Simulation summary

formula	symmetry	functional	remark	result
Pb5S4Se	I4/mmm	GGA-PBEsol	-	elastic stiffness coefficient c33 145.5 GPa; elastic stiffness coefficient c44 19.06 GPa; isotropic Poisson ratio (VRH) 0.267; polycrystalline longitudinal sound velocity 3.590 km/s; vt (polycrystal) 2.024 km/s; Debye temperature from elastic wave velocities 225.5 K
CuTa2Sb3	P-4m2	HSE	-	elastic stiffness coefficient c33 265.7 GPa; elastic stiffness coefficient c44 87.47 GPa; isotropic Poisson ratio (VRH) 0.265; polycrystalline longitudinal sound velocity 4.654 km/s; vt (polycrystal) 2.630 km/s; Debye temperature from elastic wave velocities 323.4 K
Al3ScO6	R-3	GGA-PBEsol	-	elastic stiffness coefficient c33 295.4 GPa; elastic stiffness coefficient c44 110.3 GPa; isotropic Poisson ratio (VRH) 0.323; polycrystalline longitudinal sound velocity 9.144 km/s; vt (polycrystal) 4.675 km/s; Debye temperature from elastic wave velocities 731.8 K
Co3InAl2	P4/mmm	HSEsol	-	elastic stiffness coefficient c33 307.1 GPa; elastic stiffness coefficient c44 134.7 GPa; isotropic Poisson ratio (VRH) 0.238; polycrystalline longitudinal sound velocity 6.712 km/s; vt (polycrystal) 3.934 km/s; Debye temperature from elastic wave velocities 567.6 K
RuCo2Si3	P4/mmm	GGA-PBEsol	-	elastic stiffness coefficient c33 444.8 GPa; elastic stiffness coefficient c44 74.21 GPa; isotropic Poisson ratio (VRH) 0.352; polycrystalline longitudinal sound velocity 6.912 km/s; vt (polycrystal) 3.299 km/s; Debye temperature from elastic wave velocities 495.3 K
Sc2GeS	P63/mmc	GGA-PBEsol	-	elastic stiffness coefficient c33 172.5 GPa; elastic stiffness coefficient c44 71.67 GPa; isotropic Poisson ratio (VRH) 0.319; polycrystalline longitudinal sound velocity 5.641 km/s; vt (polycrystal) 2.906 km/s; Debye temperature from elastic wave velocities 363.5 K
Zr2Mo2C3	R-3m	GGA-PBEsol	-	elastic stiffness coefficient c33 423.8 GPa; elastic stiffness coefficient c44 110.5 GPa; isotropic Poisson ratio (VRH) 0.286; polycrystalline longitudinal sound velocity 7.409 km/s; vt (polycrystal) 4.058 km/s; Debye temperature from elastic wave velocities 581.6 K
Mg4IrCuIn2	P-6m2	GGA-PBEsol	-	elastic stiffness coefficient c33 114.9 GPa; elastic stiffness coefficient c44 31.73 GPa; isotropic Poisson ratio (VRH) 0.316; polycrystalline longitudinal sound velocity 4.333 km/s; vt (polycrystal) 2.248 km/s; Debye temperature from elastic wave velocities 280.2 K
VMoPd	P4/nmm	GGA-PBEsol	-	elastic stiffness coefficient c33 315.7 GPa; elastic stiffness coefficient c44 79.21 GPa; isotropic Poisson ratio (VRH) 0.346; polycrystalline longitudinal sound velocity 5.877 km/s; vt (polycrystal) 2.853 km/s; Debye temperature from elastic wave velocities 393.1 K
Ca3Mg2Al	P4/mmm	GGA-PBEsol	-	elastic stiffness coefficient c33 34.37 GPa; elastic stiffness coefficient c44 35.05 GPa; Drude plasma energy ħω_p averaged over directions 4.668 eV; basal-plane Drude plasma energy ħω_p 4.739 eV; c-axis Drude plasma frequency 4.524 eV; orientationally averaged ρλ figure of merit 14.39 10⁻¹⁶ Ω m²
CuGaCl4	I-4	vdW-DF	doubtful: it relaxed to a cell whose proportions differ from the given one's by over 8%	elastic stiffness coefficient c33 22.38 GPa; elastic stiffness coefficient c44 10.71 GPa; isotropic Poisson ratio (VRH) 0.284; polycrystalline longitudinal sound velocity 2.793 km/s; vt (polycrystal) 1.535 km/s; Debye temperature from elastic wave velocities 169.6 K
GaGeBi	R-3m	LDA	-	elastic stiffness coefficient c33 106.3 GPa; elastic stiffness coefficient c44 23.41 GPa; isotropic Poisson ratio (VRH) 0.287; polycrystalline longitudinal sound velocity 3.478 km/s; vt (polycrystal) 1.900 km/s; Debye temperature from elastic wave velocities 208.4 K